Simulation summary

[revPBE] HfPd₅ (F4̄3m, cubic), at 10 GPa: density of states within about 0.2 eV of the Fermi energy = 0.657 states/eV per atom
[SevenNet-0 (machine-learned potential)] Sn3GeSi2N8 (Pm), -1.6% biaxial strain in the (010) plane: energy difference ΔE with respect to the unstrained lattice = 6.716 meV per atom, mean biaxial stress (tension positive) = -4.764 GPa
[AM05] WMo₂ (P3̄m1, trigonal), +1.2% biaxial strain in the (0001) plane: density of states within about 0.2 eV of the Fermi energy = 0.571 states/eV per atom, ⟨v_F⟩ = 7.262 10⁵ m/s
[PET-OMat-S (machine-learned potential)] tetrataenite (NiFe), +1% biaxial strain in the (001) plane: wavenumber of the lowest-lying optical phonon at the Brillouin zone centre (negative if imaginary) = 204.6 cm⁻¹